First-principles data

When SnS (space group Pmn2$_1$) is calculated with RPA@r²SCAN (remark: doubtful: it includes the strain energy of another functional's geometry), the E$_f$ is -0.5 eV per atom. Measurements on SnS (Pnma) find a formation enthalpy of -0.518 eV/atom (298 K).
When BiSbSe$_3$ (space group Cc) is calculated with r2SCAN meta-GGA (remark: doubtful: it includes the strain energy of another functional's geometry), the E$_f$ is -0.3 eV per atom.
When Rb2CaMgSb2 (space group Ima2) is calculated with DFT (PBEsol), the E$_f$ is -0.7 eV per atom.
We ran r2SCAN meta-GGA on hexagonal Co$_2$Ge (space group P6$_3$/mmc) (remark: doubtful: a missing or small moment may come from starting with too little spin, or none) and found that its E$_f$ is 0.1 eV per atom.
We ran DFT (PBEsol) on Hf$_3$N$_2$ (space group R$\bar{3}$c) and found that its E$_f$ is -1.6 eV per atom.
When IrPt$_2$Si$_4$ (space group C2/m) is calculated with r2SCAN meta-GGA, the E$_f$ is -0.6 eV per atom.
When Pb$_3$SnS$_4$ (space group Pm$\bar{3}$m) is calculated with r2SCAN meta-GGA, the E$_f$ is -0.6 eV per atom.
We ran vdW-DF3-opt1 on C34H54Se2 (space group P-1) (remark: doubtful: it includes the strain energy of another functional's geometry) and found that its E$_f$ is -0.1 eV per atom.
When V$_2$MoS$_4$Se$_2$ (space group P$\bar{6}$m2) is calculated with HSE06 hybrid DFT (remark: doubtful: it includes the strain energy of another functional's geometry), the E$_f$ is -0.9 eV per atom.
We ran DFT (PBEsol) on Pd3IrTe6 (space group Cm) (remark: doubtful) and found that its E$_f$ is -0.3 eV per atom.
We ran HSE06 hybrid DFT on Ag9Li (space group Pmmm) and found that its E$_f$ is 0.0 eV per atom.
When Rh$_8$Cu (space group I4/mmm) is calculated with r2SCAN meta-GGA, the E$_f$ is 0.1 eV per atom.
When Co$_2$HfZr$_2$S$_8$ (space group C2/m) is calculated with r2SCAN meta-GGA (remark: doubtful: a missing or small moment may come from starting with too little spin, or none), the E$_f$ is -1.2 eV per atom.
We ran PBEsol+D3(BJ) on NaAs$_3$O$_4$Br$_2$ (space group Amm2) and found that its E$_f$ is -1.2 eV per atom.
We ran r2SCAN meta-GGA on Hf$_4$CoGa (space group P4/mcc) and found that its E$_f$ is -0.3 eV per atom.
We ran N12 on In$_3$GaAs$_2$Sb$_2$ (space group Amm2) and found that its E$_f$ is -0.1 eV per atom.